Calculated properties

Formula; Space group; System; Method; Remark; Substitutional energy [eV]
Ag1 Cu2 Pt1; P4/mmm; lithium incorporated on the silver sublattice, 1 out of 8; GGA-PBEsol; -; -0.40
Au12 Ba1; C2/m; cadmium incorporated on the gold sublattice (site 2 of 3), 1 out of 24; GGA-PBEsol; -; -0.53
M'-gadolinium tantalate; -; iridium incorporated on the tantalum sublattice, 1 out of 4; r²SCAN; doubtful: it includes the strain energy of another functional's geometry; 9.56
Sn5Ge7; P3; Mn substituting for Sn (next to 1 Ge and 3 Sn), 1 in 15; HSE; -; 1.23